[DFT (LDA)] Cd2TeSSe4 [C2/m, no. 12], (1+1) SL: electronic density of states near the Fermi level (within about 0.4 eV) = 0.230 states/eV per atom
[r²SCAN+D3(BJ)] Zr2Sn2S4Se3Te [P3m1], 2 + 2 superlattice: electronic density of states near the Fermi level (within about 0.4 eV) = 0.172 states/eV per atom
[SCAN+rVV10] SrCaMg2Cu4 [P4/mmm, no. 123], (2+2) SL: electronic density of states near the Fermi level (within about 0.4 eV) = 0.409 states/eV per atom
[OFR2] NbFeNi2 [P4/mmm, no. 123]: electronic density of states near the Fermi level (within about 0.4 eV) = 0.645 states/eV per atom, electron spin polarization in an energy window around E_F = -60.54 %, largest atomic spin magnetic moment = 1.091 μB
[DFT-PBEsol] Ni4CuAu [P-3m1, no. 164], (2+2) SL: electronic density of states near the Fermi level (within about 0.4 eV) = 1.322 states/eV per atom, electron spin polarization in an energy window around E_F = -57.18 %, largest atomic spin magnetic moment = 0.581 μB
[DFT-PBEsol] WNbSe4 [P-6m2, no. 187]: electronic density of states near the Fermi level (within about 0.4 eV) = 0.418 states/eV per atom
[DFT-PBEsol] CoCuF4 [Cmmm], 1 + 1 superlattice: electronic density of states near the Fermi level (within about 0.4 eV) = 0.741 states/eV per atom, electron spin polarization in an energy window around E_F = -88.65 %, largest atomic spin magnetic moment = 2.820 μB
[hybrid DFT (HSE06)] rock-salt GaTe [Fm-3m]: electronic density of states near the Fermi level (within about 0.4 eV) = 0.376 states/eV per atom